PBE0-D3(BJ) predicts that the gas-phase reaction Ti(NEtMe)4 → Ti(NHMe)(NEtMe)3 + C2H4 (remark: not checked against measurements) has an activation enthalpy at 298 K (one step) of 263.2 kJ/mol and an activation entropy at 298 K and 1 bar (one step) of -14 J/(mol K).
RPBE//r2SCAN+rVV10 predicts that the reaction NH2* + aniline → NHPh* + NH3 (surface group's replacement) on Si(100)-(2×1):NH2,H (1 NH2 + 1 H per dimer, all NH2 on one side of the row) (1.18 nm² supercell) (remark: not checked against measurements) has an activation barrier (from the adsorbed state) of 1.59 eV, a transition-state energy (relative to the separated reactants) of 1.70 eV, a reverse barrier (from the adsorbed products) of 1.23 eV and an overall barrier (largest rise from any state to a later one, desorption included) of 1.70 eV.
DFT-HSE06 predicts that a pair made of an aluminum substitutional on gallium and a zinc vacancy in IGZO in P2/m (Ga and Zn ordered in rows, charge -1, spin 1/2, about C1 symmetry, nucleus: O with 1 Ga at 1.90 Å and 1 Zn at 1.99 Å, with the most spin) (remark: this charge is never the stable one) has a net p spin on the atom (in its PAW sphere) of 0.684 electrons.
r2SCAN ΔSCF on HSE06 geometries gives an O atom (bonded to 3 Al at 1.74 to 1.89 Å; 2.5 Å from the defect's centre; 5.1 Å into the amorphous Al2O3 from the interface) at an O vacancy (charge 0; 5.2 Å into the amorphous Al2O3 from the interface) in a stack of amorphous Al2O3 on amorphous InGa3Zn2O8 (remark: atoms' shifts narrowly missed their lab check; one small model of the interface; includes this model's interface dipole) a core-level O 1s binding-energy shift (relative to the mean line inside the amorphous InGa3Zn2O8 without the defect) of -0.53 eV.
r2SCAN-D4//ωB97X-D3(BJ) predicts that the gas-phase dissociation SnMe3(OH) → SnMe3 + OH (remark: not checked against measurements) has a bond dissociation energy at 0 K of 3.94 eV.
r2SCAN+rVV10 gives a vacuum-separated Hf0.5Zr0.5O2 (100) slab containing 6 cation layers and constructed from the monoclinic structure (space group P21/c) (Hf/Zr alternating plane by plane, after adsorption of 2 H2O per side per 27 Å² cell) (remark: not checked against measurements) a change from the bulk in the spacing between cation layers 1 and 2 (counted from the surface, mean of both faces) of 0.3 %, a change from the bulk in the spacing between cation layers 2 and 3 (counted from the surface, mean of both faces) of 0.0 % and a change from the bulk in the spacing between cation layers 3 and 4 (counted from the surface, mean of both faces) of -0.1 %.
PBE0-D3(BJ)/SMD//B3LYP-D4 with no outer waters gives the aqueous conversion of [ZnCl2(H2O)2] (tetrahedral, singlet) to [ZnCl2(H2O)3] (trigonal bipyramidal, singlet) (balanced by liquid water) (remark: not checked against measurements) a standard Gibbs energy change at 25 °C of 6.1 kJ/mol.
r2SCAN+rVV10 predicts that a rearranged form of amorphous SiO2 with free OH, after adsorbing 0.7 HF per nm² (1.45 nm² cell) (remark: a rebuilt layer, which a real surface needn't reach; from a provisional projection; one patch of a glass that a learned potential made) has a mean F-Si ICOHP (added F bonded to 1 Si) of -8.98 eV and a mean F-Si bond order ICOBI (added F bonded to 1 Si) of 0.67.
r2SCAN+rVV10//rev-vdW-DF2 gives the surface reaction RuOF4(ads) + AlH2(ads) → RuOF3(ads) + AlH2F(ads) on Ru(0001) (remark: this method puts whole depositions too far uphill) a reaction energy (each species adsorbed separately) of -2.34 eV.
harmonic transition-state theory on RPBE//rev-vdW-DF2 predicts that Rh(CH2CHCCH2)_ads → Rh_ads + CH2CHCCH2_ads on rhodium (111) (remark: the saddle has no imaginary mode on a rigid slab) has a log10 of the forward rate constant in s⁻¹ (200 °C) of 9.1, a log10 of the forward rate constant in s⁻¹ (300 °C) of 9.8, a log10 of the forward rate constant in s⁻¹ (400 °C) of 10.2 and a log10 of the backward rate constant in s⁻¹ (300 °C, per site at unit coverages) of 11.1.
DFT-HSE06 gives a cobalt substitutional on aluminum in ordered In0.125Al0.875N in Cm (ordered alloy, Wyckoff position 4b coordinated by 4 N atoms at 1.89 Å on average, using elemental reservoirs) (remark: a hybrid suits this metal reservoir poorly; not checked against measurements) a formation energy with Fermi level in mid gap of 3.66 eV, a most stable charge with Fermi level in mid gap of -1 e, a formation energy with Fermi level at valence band top (charge +1) of 3.44 eV, a formation energy with Fermi level at valence band top (charge 0) of 3.87 eV and a formation energy with Fermi level at valence band top (charge -1) of 5.94 eV.
ωB97M-V//ωB97X-D3(BJ) predicts that GeClI2⁻ formation by electron attachment to gas-phase GeCl2I2 with loss of a neutral chlorine atom (remark: not checked against measurements) has a thermochemical threshold energy at 0 K of -0.25 eV.
r2SCAN+rVV10 gives the reaction SiHCl3 → SiHCl2* + Cl* on a-Al2O3 with an OH site density of 7.2 sites/nm² (1.11 nm² supercell) (remark: this method missed its lab check on barriers; one patch of a glass that a learned potential made; other bonds change too; the slab has a lower form) a transition-state energy (relative to the separated reactants) of -0.84 eV.
HSE06 on r2SCAN geometries gives a Ga atom (neighbours O at 1.85, 1.86 and 1.87 Å; H at 1.57 Å; nearest metal Ga at 3.03 Å; 1.57 Å from the defect) at interstitial H (charge -1; as H on metal; nearest metals Ga at 1.6 Å, Ga at 2.4 Å, Zn at 2.4 Å, Ga at 2.8 Å and Zn at 2.9 Å) in amorphous In-Ga-Zn oxide (In:Ga:Zn = 1:3:2) (remark: such values missed their lab check; a learned potential made the glass; usually not the lowest form at this charge; includes a lasting rearrangement of the glass) a quadrupole coupling C_Q of ⁷¹Ga of -18.8 MHz and a field-gradient asymmetry η of 0.63.
RPA+rSE@PBEsol//r2SCAN+rVV10 predicts that BCl3 adsorbed on the clean m-HfO2(-111) surface (molecular adsorption, coverage 0.76 nm⁻²) (remark: not checked against measurements) has an adsorption energy (negative if bound) of -2.82 eV.
DFT-PBEsol predicts that an iridium adatom on tungsten (211) (remark: the same calculation in r2SCAN+rVV10 missed its lab check on barriers; the search for paths was incomplete; a saddle lies slightly off the traced path) has a hopping diffusion barrier in the easiest direction of 0.682 eV, a hopping diffusion barrier in the second easiest direction of 1.621 eV and a barrier for exchange with a surface atom of 1.785 eV.
binary-encounter-Bethe (BEB) theory on Hartree-Fock orbitals with an ωB97M-V threshold gives gaseous SnMe(NH2) (name: amido(methyl)tin) (remark: not checked against measurements) a peak total electron-impact ionization cross section of 10.0 Å² and an electron energy at the peak of the ionization cross section of 64 eV.
DFT-PBEsol predicts that W_5/TiN(100) (clean surface) (putative global minimum, unreacted with the surface) (remark: the same calculation in r2SCAN+rVV10 missed its lab check) has a binding energy per atom against isolated adatoms (positive if bound) of 2.68 eV, an energy to detach one atom as an isolated adatom of 3.13 eV, an energy per atom relative to the bulk metal of 2.42 eV, a binding energy per atom against free atoms (positive if bound) of 6.72 eV and an energy to split into adsorbed clusters of 3 and 2 atoms of 4.50 eV.
PBE0-D3(BJ)//ωB97X-D3(BJ) gives the VF3 + F channel of gas-phase VF4 dissociation (remark: not checked against measurements; a structure keeps a stray imaginary mode) a bond dissociation energy at 0 K of 4.55 eV.
r2SCAN+rVV10 predicts that the band of the symmetric N-C stretch of CH3 bonded to N (mixed with the rock of CH3 bonded to N; one mode per cell) at the reacting site after the step N-H* + SiMe2(NMe2)2 → N-SiMe2(NMe2)* + HNMe2 on β-Si3N4(0001) functionalized with NH2 at 6.0/nm² and NH at 6.0/nm² (cell area 1.5 nm²) (remark: such values missed their lab check in r2SCAN+rVV10; the product may have lower forms) has a harmonic wavenumber of 991 cm-1 and a harmonic wavenumber with D in place of H of 841 cm-1.
DFT-HSE06 gives a complex of one oxygen vacancy and one added nitrogen atom near the boundary between an amorphous Al2O3 film and bixbyite-phase In2O3(001) (0.1 angstroms inside the Al2O3 (amorphous) from interface 1) (remark: one site in one model; a nearby site is lower; a lower state of another sort isn't counted; a lower structure may be missing; a lower electronic state wasn't relaxed; includes a wider rearrangement of the stack; not checked against measurements) a binding energy (positive if bound) relative to a free N atom (Fermi level at the VBM of bixbyite In2O3) of 5.03 eV and a binding energy (positive if bound) relative to a free N atom (Fermi level at mid-gap of bixbyite In2O3) of 3.73 eV.
vdW-DF2 gives H2S adsorbed on bare NiAl(110) (coverage 1.08 per nm², intact) (remark: the same calculation in r2SCAN+rVV10 missed its lab check) an adsorption energy (negative if bound) of -0.19 eV.
r2SCAN ΔSCF on r2SCAN+rVV10 geometries predicts that a P atom (bonded to 3 H, and to Mo of the surface) of intact adsorbed PH3 on p(2×1)-O/Mo(110) (0.5 ML, threefold hollow) (coverage = 0.89/nm2) (remark: its lab check passed, but had no case like this) has a core-level P 2p3/2 binding energy (from the Fermi level, calibrated to one measured line) of 130.76 eV.
B2GP-PLYP-D3(BJ)//ωB97X-D3(BJ) predicts that the gas-phase dissociative ionization e⁻ + Si(NH2)(OMe) → Si(NH2)⁺ + OCH3 + 2 e⁻ (remark: not checked against measurements) has a thermochemical threshold energy at 0 K of 11.39 eV.
r2SCAN+rVV10 gives HfCl4 adsorbed on a full inhibitor layer of ethanethiol (bound by EtSH → C2H5S* + ½ H2; 6.1 per nm²) on Cu (111), bare (1.48 nm² supercell) a shortest distance from the molecule's Hf to an inhibitor's H of 2.91 Å, a height of the precursor's Hf above the undisturbed layer's top heavy atom of 3.7 Å and a net Bader charge of the adsorbed molecule of -0.01 e.
HSE06 on r2SCAN+rVV10 geometries gives a vacuum-separated ZrO2 (110) slab containing 8 cation layers and constructed from the monoclinic structure (space group P21/c) (ε∥ = -1.5% (biaxial), no surface passivation) (remark: not checked against measurements; the k-mesh can miss a band edge) an electron affinity (from the bulk band edge, mean of both faces) of 1.45 eV.
r2SCAN+rVV10 predicts that monoclinic (P21/c) HfO2 with Gd on 6.25% of the cation sites and compensating vacancies on 1.56% of the O sites (clamped to the polar phase's (001) plane at -1% biaxial strain, in its own lowest orientation, one quasi-random Hf30Gd2O63 cell) has a density of 10.142 g/cm³ and an effective polar phonon frequency of 351 cm-1.
r2SCAN-D4/SMD//B3LYP-D4 with 12 explicit outer waters gives the ligand substitution [Fe(H2O)6]³⁺ + SO3²⁻ → [Fe(SO3)(H2O)5]⁺ + H2O in water (ligand, in any protonation state: sulfite) (remark: the same calculation in ωB97M-V/SMD missed its lab check; the method's mean absolute error on like measurements is 1.9 log units) a log10 of the binding constant at 25 °C of 11.6.
r2SCAN+rVV10 predicts that a rearranged form of fluorinated β-Ga2O3(010), with terminal F and bridging F, after replacing 2.9 O per nm² by 2 F each (1.37 nm² surface cell) (remark: a rebuilt layer, which a real surface needn't reach) has a mean Bader charge before the modification (surface Ga bonded to 1 F of the added atoms) of 2.03 e, a mean Bader charge after the modification (surface Ga bonded to 1 F of the added atoms) of 2.07 e, a mean length of the intact back bonds to F, O before the modification (surface Ga bonded to 1 F of the added atoms) of 1.945 Å and a mean length of the intact back bonds to F, O after the modification (surface Ga bonded to 1 F of the added atoms) of 1.938 Å.
DFT-HSE06 predicts that an O vacancy (charge +1; the missing O was bonded to 1 In, 1 Ga and 1 Zn; nearest metals Ga at 1.7 Å, Zn at 1.9 Å, In at 2.1 Å, In at 3.2 Å and Ga at 3.3 Å) in amorphous In-Ga-Zn oxide (In:Ga:Zn = 4:2:3) (remark: not checked against measurements; a learned potential made the glass) has an energy relative to the mean of the two neighbouring charge states (positive if this form is never stable) of 1.16 eV.
transition-state theory on ωB97M-V//PBE0-D3(BJ) predicts that the gas-phase reaction RhCp(cod) + H2 → RhH(cod) + CpH (cod: 1,5-cyclooctadiene) (remark: not checked against measurements; the saddle lies below the separated products; oxidative addition wasn't searched) has a log10 of the rate per molecule in s⁻¹ under 100 Pa of the co-reactant (200 °C) of -14.1, a log10 of the rate per molecule in s⁻¹ under 100 Pa of the co-reactant (300 °C) of -11.0 and a log10 of the rate per molecule in s⁻¹ under 100 Pa of the co-reactant (400 °C) of -8.8.
HSE06 on r2SCAN geometries predicts that an O atom (bonded to 1 In and 3 Zn; 3.81 Å from the defect) at interstitial H (charge +1; as a hydroxyl; nearest metals Zn at 2.5 Å, Zn at 2.5 Å, Zn at 2.6 Å, Zn at 2.6 Å and Zn at 2.6 Å) in amorphous In-Zn oxide (In:Zn = 1:3) (remark: such values missed their lab check; a learned potential made the glass; includes a lasting rearrangement of the glass) has a quadrupole coupling C_Q of ¹⁷O of -3.18 MHz.